Computed values

* Cu3 Ga1 Mn2(11-23) slab (#166): DFT-r2SCAN surface energy γ 1.7 J m-2
* HgTiO3 (R3c), (02-21) surface: DFT-r2SCAN surface energy γ 0.9 J m-2
* Co3Ni (I4/mmm), (110) surface: DFT-r2SCAN surface energy γ 2.7 J m-2
* Ni12Ga7GeAs4 (P-6m2), (22-41) surface, no spin: DFT-r2SCAN surface energy γ 1.3 J m-2
* ZrO2 (zirconium(IV) oxide) (#29), (110) slab: DFT-r2SCAN surface energy γ 1.6 J m-2 [experimental value: ZrO2 (monoclinic, P21/c): mean surface energy 2.9 J/m² (surface enthalpy, hydrated surface, averaged over facets, calorimetry on nanoparticles)]
* Al2 O6 V3(131) slab (#12): r2SCAN+U surface energy γ 1.3 J m-2
* Hg1 Mg1 Se2(110) slab (#122): r2SCAN+rVV10 surface energy γ 0.5 J m-2
* GeS2 (germanium disulphide) (#152), (10-11) slab: DFT-r2SCAN surface energy γ 0.3 J m-2